Calculated properties

Formula  Space group  System  measured  Method  Result
Mn$_2$ZnCdTe$_4$  P$\bar{4}$2m, No. 111  -  -  DFT-HSE06  calculated minimum direct band gap 2.52 eV; calculated E$_g$^SOC 2.34 eV
Cr$_3$Gd$_2$O$_{12}$  Pba2, No. 32  copper at an interstitial site (Cu$_{\mathrm{i}}$)  -  DFT-r2SCAN  interstitial copper binding energy -0.49 eV; ΔV on adding one Cu atom -10.8 Å3; change in total magnetic moment of the cell on adding one Cu atom 1 Bohr magnetons
FeMoO4 (iron(II) molybdate)  P-43m  -  FeMoO4 (phase not stated): formation enthalpy = -257 kcal/mol (298 K)  DFT-HSE06  heat of formation -1.8 eV per atom
NbIrTi$_6$Sr$_{16}$O$_{32}$  P$\bar{1}$, No. 2  -  -  DFT-r2SCAN  ε$_{elec}$ from r2SCAN 4.85